DFT results

Q: What does DFT-r2SCAN give for LiDyW2O8 (lithium dysprosium tungstate) (P2/c) (remark: 4f moments left out)?
A: The magnetic moment is 0.0 μB per atom.

Q: What does DFT-r2SCAN give for Al35PtN36 (P3m1)?
A: The magnetic moment is 0.0 μB per atom.

Q: What does r2SCAN+rVV10 give for GaAuCd2Se4 (I-42m)?
A: The magnetic moment is 0.0 μB per atom.

Task: estimate the DFT-r2SCAN result for InMg4Na3Si8O22F2 (P1).
Answer: magnetic moment 0.0 μB per atom

Task: estimate the rev-vdW-DF2 result for ScGeTe4 (Cmc2_1).
Answer: magnetic moment 0.0 μB per atom

Q: What does DFT-r2SCAN give for CuSc3N (Imma)?
A: The magnetic moment is 0.0 μB per atom.

Task: estimate the DFT-PBEsol result for Sr3PrMg8P8O32 (P1) (remark: 4f moments left out; the magnetic order is undecided).
Answer: magnetic moment 0.0 μB per atom

Task: estimate the DFT-r2SCAN result for SnAl3Co4 (R-3m).
Answer: magnetic moment 0.0 μB per atom

Q: What does DFT-r2SCAN give for PbNb2O6 (lead niobate) (Pnma)?
A: The magnetic moment is 0.0 μB per atom.

Q: What does DFT-r2SCAN give for Zr6MnY17O36 (P1) (remark: the magnetic order is undecided)?
A: The magnetic moment is 0.1 μB per atom.

Task: estimate the DFT-r2SCAN result for AlGa2Ti (P4/mmm).
Answer: magnetic moment 0.0 μB per atom

Q: What does DFT (LDA) give for GaTi3O (Cmcm)?
A: The magnetic moment is 0.0 μB per atom.